Computed values

crystal, symmetry, system, functional, remark, result
pair of neutral B and Ir atoms in vacuum, -, "lowest potential curve found, separated-atom asymptote set to zero", scalar-relativistic PBE0, not checked against measurements, V(r = 0.2 Å) 6118.8 eV; V(r = 0.25 Å) 3743.6 eV; V(r = 0.3 Å) 2451.1 eV; V(r = 0.35 Å) 1661.6 eV; V(r = 0.4 Å) 1153.8 eV; V(r = 0.45 Å) 821.2 eV
gaseous GaCl(NH2)2, -, name: diamidochlorogallium, ωB97M-V//ωB97X-D3(BJ), -, vertical ionization potential 9.71 eV
Sn2NaAs2, "R-3m, #166", r2SCAN-relaxed structure, PBEsol, "without dispersion, so weakly bound layers or chains may lie too far apart", "product of bulk resistivity and electron mean free path for current along a, with constant mean free path 27.6 ×10⁻¹⁶ Ω m²; ρ₀λ product along c (constant mean free path approximation) 51.2 ×10⁻¹⁶ Ω m²; resistivity-mean free path product ρλ in the constant-λ approximation (from the orientationally averaged conductivity) 32.6 ×10⁻¹⁶ Ω m²"
the gas-phase reaction Pb(OiPr)2 → PbH(OiPr) + Me2CO, -, -, r²SCAN-D4//PBE0-D3(BJ), not checked against measurements; the saddle lies below the separated products, single-step enthalpy barrier at 298 K 84.6 kJ/mol
low-k organosilicate glass (SiCOH) with a 1:3 CH3:Si ratio (Si30C10O55H30 supercell), -, "one H2 molecule, bottleneck geometry for a single cell: centre to nearest atom of the empty glass 2.01 Å, shortest guest–glass separation H···H 2.19 Å", transition-state theory on r²SCAN+rVV10, not checked against measurements; the glass is a bond-switching model; uncertain by an order of magnitude or more; a real film may be far more permeable, log10 P at 25 °C for that cell (dilute-gas permeability P in mol/(m·s·Pa)) -13.5; log10 P at 200 °C for that cell (dilute-gas permeability P in mol/(m·s·Pa)) -12.9; log10 P at 400 °C for that cell (dilute-gas permeability P in mol/(m·s·Pa)) -12.6
a-SiO2 with an OH site density of 4.1 sites/nm², -, "tetrakis(dimethylamido)titanium adsorbed, simulation cell cross-section 1.45 nm²", ωB97M-V//r²SCAN+rVV10, not checked against measurements; one patch of a glass that a learned potential made; the slab has a lower form, molecular adsorption energy (negative if bound) -1.20 eV
the reaction Rh(Me-amd)(CO)2(g) + 13/2 H2O2(g) → Rh(s) + 4 CO2(g) + 2 HCN(g) + 3 H2(g) + 7 H2O(g), -, "Me-amd: N,N'-dimethylacetamidinate", r²SCAN+rVV10//rev-vdW-DF2, "this method missed its lab check, putting depositions too far uphill", reaction energy without zero-point or thermal corrections -17.51 eV; Gibbs free energy change at 200 °C for gaseous reactants and products each at 1 bar -23.57 eV; Gibbs free energy change at 300 °C for gaseous reactants and products each at 1 bar -24.66 eV; Gibbs free energy change at 400 °C for gaseous reactants and products each at 1 bar -25.73 eV
amorphous HfO2 with 6.7 OH per nm², -, "p-toluidine adsorbed, 1.19 nm² cell", transition-state theory on HSE06-D3(BJ)//r²SCAN+rVV10, not checked against measurements; one patch of a glass that a learned potential made, activation energy for molecular desorption from the Arrhenius equation at 250 °C 1.58 eV; log10 of the rate constant for non-dissociative desorption in s⁻¹ at 150 °C 0.0; log10 of the rate constant for non-dissociative desorption in s⁻¹ at 250 °C 3.6; log10 of the rate constant for non-dissociative desorption in s⁻¹ at 350 °C 6.0; log10 of the rate constant for non-dissociative desorption in s⁻¹ at 450 °C 7.8
fluorinated (111) facet of bixbyite In2O3 carrying 10.1 F per square nanometre, -, "etch step *InF4 + *O + HF(g) + HF(g) → *InF4-F + *O-H + HF(g) (HF splitting its H-F bond over InF4 and O, with a second HF as the proton's relay), 1.78 nm^2 surface supercell", r²SCAN+rVV10, "other bonds change too; the saddle covers only a later part of the step; the saddle may be that of another motion; the surface has many forms, and lower ones may exist", "zero-point energy correction to the activation barrier, relative to the adsorbed state 0.09 eV"
polar orthorhombic (Pca21) Hf0.5Zr0.5O2 with La on 6.25% of the cation sites and compensating vacancies on 1.56% of the O sites, -, "(001) film at -3% biaxial strain, one quasi-random Hf15Zr15La2O63 cell", r²SCAN+rVV10, -, "volume per cation site 32.87 Å³; mean polar displacement of the anions from their fluorite sites 0.269 Å; average in-plane stress (positive = tensile, negative = compressive) -13.3 GPa"
amorphous Ga-Zn oxide (Ga:Zn = 2:1), -, hydroxyl's O at interstitial H (charge +1), LAK on r²SCAN geometries, such values missed their lab check; a learned potential made the glass; some sites include a lasting rearrangement of the glass, "¹⁷O C_Q magnitude (mean of 6 sites) 5.20 MHz; ¹⁷O NMR quadrupolar coupling magnitude abs(C_Q), lowest of 6 sites 3.66 MHz; ¹⁷O NMR quadrupolar coupling magnitude abs(C_Q), highest of 6 sites 6.13 MHz; 1σ dispersion in the magnitude of C_Q (e²qQ/h) for ¹⁷O over 6 sites 0.94 MHz"
amorphous indium-zinc oxide (1:5 In:Zn), -, "11 O atoms (those within 4 Å of the defect) at an O vacancy holding one H (charge +1; as H on metal; the missing O was bonded to 3 In; nearest metals In at 2.1 Å, In at 2.2 Å, In at 2.9 Å, In at 3.5 Å and Zn at 3.6 Å)", r2SCAN, "not checked against measurements; a learned potential made the glass; without the cell's charged background, about 0.2 eV higher per unit of positive charge", initial-state ⟨EB(defect) − EB(no defect)⟩ for the O 1s level of the same atoms 0.12 eV